We ran r2SCAN on NbFeRuIr in Pmmm and found that its unscreened free-carrier plasma energy ħω_p is 4.67 eV, its lowest principal unscreened plasma frequency is 4.39 eV, its solar-weighted absorptance of an optically thick sample is 37 %, its visible transmittance T_vis at a film thickness of 10 nm is 10 %, its spectral width of the hyperbolic regime is 0.00 eV and its mean ε2 over 800–2500 nm (interband only, no Drude term) is 47.
When orthorhombic intermetallic YPd₄Au₃ in No. 51 is calculated with r2SCAN, the unscreened free-carrier plasma energy ħω_p is 4.41 eV, the lowest principal unscreened plasma frequency is 3.12 eV, the −ε′/ε″ (633 nm) is 0.23, the solar-weighted absorptance of an optically thick sample is 40 %, the visible transmittance T_vis at a film thickness of 10 nm is 27 % and the spectral width of the hyperbolic regime is 0.00 eV.
We ran r2SCAN on tetragonal intermetallic Ta₅VRh₂ in No. 115 and found that its unscreened free-carrier plasma energy ħω_p is 3.60 eV, its lowest principal unscreened plasma frequency is 3.53 eV, its lowest plasmon frequency is 22.95 eV, its −ε′/ε″ (633 nm) is 0.05, its solar-weighted absorptance of an optically thick sample is 34 % and its visible transmittance T_vis at a film thickness of 10 nm is 10 %.
We ran r2SCAN on tetragonal intermetallic Sc₄RuZn₃ in No. 123 and found that its unscreened free-carrier plasma energy ħω_p is 4.71 eV, its lowest principal unscreened plasma frequency is 4.65 eV, its lowest plasmon frequency is 13.29 eV, its solar-weighted absorptance of an optically thick sample is 47 %, its visible transmittance T_vis at a film thickness of 10 nm is 31 % and its spectral width of the hyperbolic regime is 0.00 eV.
When tetragonal intermetallic Hf₂CrZn in No. 123 is calculated with r2SCAN, the unscreened free-carrier plasma energy ħω_p is 3.71 eV, the lowest principal unscreened plasma frequency is 2.89 eV, the lowest plasmon frequency is 17.37 eV, the solar-weighted absorptance of an optically thick sample is 48 %, the visible transmittance T_vis at a film thickness of 10 nm is 22 % and the spectral width of the hyperbolic regime is 0.00 eV.
When tetragonal yttrium platinum germanide YPt₆Ge in No. 123 is calculated with r2SCAN, the unscreened free-carrier plasma energy ħω_p is 3.70 eV, the lowest principal unscreened plasma frequency is 3.56 eV, the lowest plasmon frequency is 13.17 eV, the solar-weighted absorptance of an optically thick sample is 43 %, the visible transmittance T_vis at a film thickness of 10 nm is 16 % and the spectral width of the hyperbolic regime is 0.00 eV.
When orthorhombic intermetallic TiCu₅ in No. 65 is calculated with r2SCAN, the unscreened free-carrier plasma energy ħω_p is 4.05 eV, the lowest principal unscreened plasma frequency is 2.94 eV, the lowest plasmon frequency is 12.13 eV, the solar-weighted absorptance of an optically thick sample is 42 %, the visible transmittance T_vis at a film thickness of 10 nm is 18 % and the spectral width of the hyperbolic regime is 0.00 eV.
We ran r2SCAN+rVV10 on monoclinic ordered La₃SbSe₁.₅S₀.₅ in No. 12 and found that its unscreened free-carrier plasma energy ħω_p is 2.97 eV, its lowest principal unscreened plasma frequency is 2.75 eV, its lowest plasmon frequency is 1.51 eV, its transparency window width above the plasmon energy is 0.00 eV, its solar-weighted absorptance of an optically thick sample is 58 % and its visible transmittance T_vis at a film thickness of 10 nm is 58 %.
We ran r2SCAN on BaPt3GeSi in Cmcm and found that its unscreened free-carrier plasma energy ħω_p is 3.90 eV, its lowest principal unscreened plasma frequency is 2.81 eV, its lowest plasmon frequency is 11.78 eV, its solar-weighted absorptance of an optically thick sample is 51 %, its visible transmittance T_vis at a film thickness of 10 nm is 38 % and its spectral width of the hyperbolic regime is 0.00 eV.
We ran r2SCAN on monoclinic intermetallic Hf₃Ti₂Al₄ in No. 12 and found that its unscreened free-carrier plasma energy ħω_p is 2.19 eV, its lowest principal unscreened plasma frequency is 1.75 eV, its lowest plasmon frequency is 16.45 eV, its solar-weighted absorptance of an optically thick sample is 45 %, its visible transmittance T_vis at a film thickness of 10 nm is 22 % and its spectral width of the hyperbolic regime is 0.00 eV.
When monoclinic intermetallic La₂Pd₂Ga in No. 12 is calculated with r2SCAN, the unscreened free-carrier plasma energy ħω_p is 2.86 eV, the lowest principal unscreened plasma frequency is 2.18 eV, the lowest plasmon frequency is 12.17 eV, the −ε′/ε″ (633 nm) is 0.53, the solar-weighted absorptance of an optically thick sample is 39 % and the visible transmittance T_vis at a film thickness of 10 nm is 35 %.
When hexagonal intermetallic SrBi in No. 194 is calculated with r2SCAN+rVV10, the unscreened free-carrier plasma energy ħω_p is 4.36 eV, the lowest principal unscreened plasma frequency is 1.22 eV, the lowest plasmon frequency is 3.31 eV, the interband absorption edge is 1.90 eV, the transparency window width above the plasmon energy is 0.00 eV and the solar-weighted absorptance of an optically thick sample is 57 %.
When tetragonal strontium copper indium sulfide SrCu₂InS₄ in No. 121 is calculated with r2SCAN, the unscreened free-carrier plasma energy ħω_p is 2.21 eV, the lowest principal unscreened plasma frequency is 1.17 eV, the lowest plasmon frequency is 1.01 eV, the transparency window width above the plasmon energy is 0.46 eV, the solar-weighted absorptance of an optically thick sample is 76 % and the visible transmittance T_vis at a film thickness of 10 nm is 67 %.
When tetragonal Sc₅Sb₄Te in No. 87 is calculated with r2SCAN+rVV10, the unscreened free-carrier plasma energy ħω_p is 3.22 eV, the lowest plasmon frequency is 15.94 eV, the solar-weighted absorptance of an optically thick sample is 58 %, the visible transmittance T_vis at a film thickness of 10 nm is 31 %, the spectral width of the hyperbolic regime is 0.00 eV and the mean ε2 over 800–2500 nm (interband only, no Drude term) is 9.4.
We ran r2SCAN on orthorhombic intermetallic La₂Pd₃Al₅ in No. 72 and found that its unscreened free-carrier plasma energy ħω_p is 2.56 eV, its lowest principal unscreened plasma frequency is 2.07 eV, its lowest plasmon frequency is 13.23 eV, its −ε′/ε″ (633 nm) is 0.16, its solar-weighted absorptance of an optically thick sample is 42 % and its visible transmittance T_vis at a film thickness of 10 nm is 31 %.
We ran r2SCAN on tetragonal intermetallic Pd₃Cu₁₂Au in No. 123 and found that its unscreened free-carrier plasma energy ħω_p is 6.68 eV, its lowest principal unscreened plasma frequency is 6.53 eV, its −ε′/ε″ (633 nm) is 0.83, its solar-weighted absorptance of an optically thick sample is 29 %, its visible transmittance T_vis at a film thickness of 10 nm is 31 % and its spectral width of the hyperbolic regime is 0.00 eV.